DFT results

1. Ag₃IrBr₂F₆ (space group C2/m): DFT (r2SCAN) field gradient Vzz (Br) 20.0 ×10²¹ V/m², field gradient's asymmetry (Br) 0.60, quadrupole coupling size (Br) 149 MHz, highest NQR line (Br) 79.0 MHz
2. K₂NaAgSe₂ (space group Ibam): r²SCAN+rVV10 field gradient Vzz (K) 1.03 ×10²¹ V/m², field gradient's asymmetry (K) 0.39, quadrupole coupling size (K) 1.50 MHz, highest NQR line (K) 0.769 MHz, field gradient Vzz (Na) -0.28 ×10²¹ V/m², field gradient's asymmetry (Na) 0.55
3. NaAgO (space group I4/mmm): DFT (r2SCAN) field gradient Vzz (Na) -1.82 ×10²¹ V/m², field gradient's asymmetry (Na) 0.56, quadrupole coupling size (Na) 4.58 MHz, highest NQR line (Na) 2.41 MHz, field gradient Vzz (Ag) -20.9 ×10²¹ V/m², field gradient's asymmetry (Ag) 0.13
4. Li₆Te₂S (space group I4/mmm): DFT (r2SCAN) field gradient Vzz (Te) 5.63 ×10²¹ V/m², field gradient's asymmetry (Te) 0.00, field gradient Vzz (S) -2.36 ×10²¹ V/m², field gradient's asymmetry (S) 0.00, quadrupole coupling size (S) 3.96 MHz, highest NQR line (S) 1.98 MHz
5. GdH3 (space group P63/mmc): DFT (r2SCAN) field gradient Vzz (Gd) 8.67 ×10²¹ V/m², field gradient's asymmetry (Gd) 0.01, quadrupole coupling size (Gd) 266 MHz, highest NQR line (Gd) 133 MHz
6. CuInP2Se6 (space group P-31c): r²SCAN+rVV10 field gradient Vzz (Cu) -1.84 ×10²¹ V/m², field gradient's asymmetry (Cu) 0.00, quadrupole coupling size (Cu) 9.80 MHz, highest NQR line (Cu) 4.90 MHz, field gradient Vzz (In) -1.36 ×10²¹ V/m², field gradient's asymmetry (In) 0.00
7. monoclinic Ba₂CuSi₂O₇: DFT (r2SCAN) field gradient Vzz (Ba) 7.78 ×10²¹ V/m², field gradient's asymmetry (Ba) 0.37, quadrupole coupling size (Ba) 44.4 MHz, highest NQR line (Ba) 22.7 MHz, field gradient Vzz (Cu) -17.8 ×10²¹ V/m², field gradient's asymmetry (Cu) 0.19
8. Li5ScPd6 (space group Cmmm): DFT (r2SCAN) field gradient Vzz (Sc) 0.30 ×10²¹ V/m², field gradient's asymmetry (Sc) 0.28, quadrupole coupling size (Sc) 1.59 MHz, highest NQR line (Sc) 0.337 MHz
9. V₂CrRu₃ (space group Cmmm): DFT (r2SCAN) field gradient Vzz (V) 0.66 ×10²¹ V/m², field gradient's asymmetry (V) 0.55, quadrupole coupling size (V) 0.828 MHz, highest NQR line (V) 0.172 MHz, field gradient Vzz (Cr) -0.59 ×10²¹ V/m², field gradient's asymmetry (Cr) 0.36
10. CaAuZn2Ga (space group Imm2): DFT (r2SCAN) field gradient Vzz (Ca) 1.90 ×10²¹ V/m², field gradient's asymmetry (Ca) 0.06, quadrupole coupling size (Ca) 1.88 MHz, highest NQR line (Ca) 0.403 MHz, field gradient Vzz (Ga) -2.37 ×10²¹ V/m², field gradient's asymmetry (Ga) 0.77
11. C₈H₁₂Ag₂FeN₄O₂S₂ (space group P2₁/c): r²SCAN+rVV10 field gradient Vzz (Ag) -34.8 ×10²¹ V/m², field gradient's asymmetry (Ag) 0.02, field gradient Vzz (Fe) 6.41 ×10²¹ V/m², field gradient's asymmetry (Fe) 0.18, field gradient Vzz (O) 17.0 ×10²¹ V/m², field gradient's asymmetry (O) 0.33
12. Zn2Si2As3P (space group C2): DFT (r2SCAN) field gradient Vzz (P) -5.43 ×10²¹ V/m², field gradient's asymmetry (P) 0.88